DFT (PBEsol) run on Nb/Mo(100) (single adatom) finished: energy change on exchange with a surface atom = -0.080 eV
r2SCAN+rVV10 run on a single Ni adatom on Au(111) under 1.5% of biaxial tension finished: energy change on exchange with a surface atom = -0.452 eV
r2SCAN+rVV10 run on single Mo adatom on the Al_0.75Si_0.25 top layer of Al(111) (remark: the adatom is metastable, as it's lower once it enters or rearranges the surface; the added element's arrangement is assumed) finished: energy change on exchange with a surface atom = -1.732 eV